With PBEsol, we obtain for Pr2Zn4AsSe3S2 [R3m] a formation energy from the elements of -1.1 eV per atom. Calculations on elpasolite K₂NaFeF₆ (100) with r2SCAN yield a surface formation energy of 0.5 J/m^2. With r2SCAN+DMFT at 600 K, paramagnetic, with an assumed rate for phonons, we obtain for CuNi3O6 [Cmmm] a ρ_DMFT(600 K) of 231 μΩ-cm. Calculations on monoclinic CaV₄O₁₁ [C2/m] with r2SCAN yield a formation energy from the elements of -2.6 eV per atom.